DFT results

Within rev-vdW-DF2, PH(ads) on the mixed Mo–Si termination of tetragonal MoSi2(110) is found to have a shortest interfacial P–Si bond, adsorbate P to surface Si of 2.23 Å, a shortest interfacial P–Mo bond, adsorbate P to surface Mo of 2.75 Å and an intramolecular P–H bond length of the adsorbed species of 1.43 Å.